DFT results

* amorphous SrTiO3, reaction Sr-O + NH3 → Sr-NH2 + H-O of one molecule with one Sr-O bond, at one 2.61 Å bond picked for a low product, with the attacked Sr bonded to 8 O, and the leaving O to 1 Ti and 3 Sr at angles of 87°, 104° and 159° to the bond: r2SCAN+rVV10 (remark: a learned potential made the glass; other bonds change too) zero-point contribution to the precursor-state energy (referenced to the gas-phase molecule and pristine glass) 0.15 eV
* amorphous Ta2O5, reaction Ta-O + H2S → Ta-SH + H-O of one molecule with one Ta-O bond, at one 1.94 Å bond picked for a low product, with the attacked Ta bonded to 6 O, and the leaving O to 2 Ta at an angle of 133° to the bond: r2SCAN+rVV10 (remark: a learned potential made the glass; other bonds change too) zero-point contribution to the precursor-state energy (referenced to the gas-phase molecule and pristine glass) 0.09 eV
* amorphous GeSe2, reaction Ge-Se + HCl → Ge-Cl + H-Se of one molecule with one Ge-Se bond, at one 2.5 Å bond picked for a low transition state, with the attacked Ge bonded to 3 Se, and the leaving Se to 2 Ge at an angle of 93° to the bond: r2SCAN+rVV10 (remark: a learned potential made the glass) zero-point contribution to the precursor-state energy (referenced to the gas-phase molecule and pristine glass) 0.03 eV, zero-point energy (ZPE) contribution to the transition state energy, referenced to the isolated molecule and the empty glass 0.00 eV, reaction-energy zero-point correction ΔZPE (free gas and pristine glass as reference) 0.04 eV
* amorphous Si:H at 10 at.% H concentration (cell composition H12Si108), reaction Si-Si + H2S → Si-SH + H-Si of one molecule with one Si-Si bond, at one 2.45 Å bond picked for a low product, with the attacked Si bonded to 1 H and 3 Si, and the leaving Si to 4 Si at angles of 109°, 119° and 122° to the bond: r2SCAN+rVV10 (remark: a learned potential made the glass; some cells of the glass have a lower form) zero-point contribution to the precursor-state energy (referenced to the gas-phase molecule and pristine glass) 0.04 eV
* amorphous SiOCN containing 11 atomic percent hydrogen (modeled as Si40O40N18C10H14), reaction Si-N + HBr → Si-Br + H-N of one molecule with one Si-N bond, for a representative 1.74 Å Si–N bond, attacked Si coordinated by 3 O and 1 N, leaving N by 1 H and 2 Si at 107° and 139° to the bond: r2SCAN+rVV10 (remark: the glass is a bond-switching model) zero-point contribution to the precursor-state energy (referenced to the gas-phase molecule and pristine glass) 0.05 eV
* borosilicate glass with four B to 15 Si (modelled as Si30B8O72), reaction B-O + HCl → B-Cl + H-O of one molecule with one B-O bond, at one 1.36 Å bond picked as typical, with the attacked B bonded to 3 O, and the leaving O to 1 B and 1 Si at an angle of 143° to the bond: r2SCAN+rVV10 (remark: the glass is a bond-switching model) zero-point contribution to the precursor-state energy (referenced to the gas-phase molecule and pristine glass) 0.06 eV, reaction-energy zero-point correction ΔZPE (free gas and pristine glass as reference) 0.12 eV
* amorphous phase of GeSe, reaction Ge-Ge + NH3 → Ge-NH2 + H-Ge of one molecule with one Ge-Ge bond, at one 2.5 Å bond picked for a low transition state and for a low product, with the attacked Ge bonded to 3 Se and 1 Ge, and the leaving Ge to 4 Ge at angles of 82°, 107° and 112° to the bond: r2SCAN+rVV10 (remark: a learned potential made the glass) zero-point contribution to the precursor-state energy (referenced to the gas-phase molecule and pristine glass) 0.11 eV, zero-point energy (ZPE) contribution to the transition state energy, referenced to the isolated molecule and the empty glass -0.08 eV, reaction-energy zero-point correction ΔZPE (free gas and pristine glass as reference) -0.03 eV